Simulation summary

When Cd(C4H3N2Cl)2(SCN)2 (P-1, triclinic) is calculated with r²SCAN+rVV10, the calculated hydrostatic deformation potential of the lowest direct gap (dE/d ln V) is 0.98 eV and the bulk modulus is 12.4 GPa.